compound & symmetry & theory & calculated smallest valence-to-conduction band separation at the same k-point [eV] \\
\hline
As$_{2}$Te$_{2}$S & R-3m & DFT-HSE06 & 1.09 \\